C16H14Cl2O3 (P21) was studied in r2SCAN+rVV10, where its distance to the next valence band equals 0.00 eV.

Within r2SCAN, monoclinic sodium tetrafluoroberyllate (P21/c, #14) is found to have a distance to the next valence band of 0.00 eV.

monoclinic CuF7Sr2 (C2/c, #15) was studied in r2SCAN, where its distance to the next valence band equals 0.00 eV.

hexagonal FrO2Tm (P63/mmc, #194) was studied in r2SCAN, where its distance to the next valence band equals 0.22 eV.

Ba2Mg2As2O (P63/mmc) was studied in r2SCAN+rVV10, where its distance to the next valence band equals 0.00 eV.

Ca6N2Te3 (I4/mmm) was studied in r2SCAN+rVV10, where its distance to the next valence band equals 0.00 eV.

Within r2SCAN+rVV10, orthorhombic CH3Br (Cmc21, #36) is found to have a distance to the next valence band of 0.02 eV.

Within r2SCAN+rVV10, triclinic BSSe (P-1, #2) is found to have a distance to the next valence band of 0.74 eV.